Compound  Symmetry  System  Method  Remark  Result
Cd2SnGeN4  I-4  -  B3LYP  without LO-TO splitting  top optical phonon 714 cm-1
RbAgBr2  P4/nmm  using the CsAgBr2 cell parameters  PBEsol+D3(BJ)  -  theoretical smallest direct gap 2.138 eV
BeHg3TeS3  R3m  -  PBEsol  -  energy of formation -0.3 eV/atom
Zr3PdZn2  P4/mmm  -  r2SCAN  -  resistivity times mean free path, ρλ (in the basal plane) 14.96 10⁻¹⁶ Ω m²; resistivity times mean free path, ρλ (along c) 12.23 10⁻¹⁶ Ω m²; Poisson's ratio (Hill average) 0.392
Be2CdZnSe4  R3m  -  r2SCAN+D4  -  hole mass (harmonic mean over directions) 0.485 m_e
Ti2VC3  Immm  -  r2SCAN  -  electron-phonon coupling constant λ 0.558; electrons' mean free path at 300 K 4.423 nm
Zr2WMo  P4mm  -  r2SCAN  doubtful  mean Fermi velocity 3.691 10⁵ m/s
TiNbRu3Al  Amm2  -  HSE06  -  density of states within about 0.2 eV of the Fermi level 0.116 states/eV per atom